When TaNbAs2P2 (Pm) is calculated with r2SCAN meta-GGA, the cell volume per atom is 17.1 A^3/atom.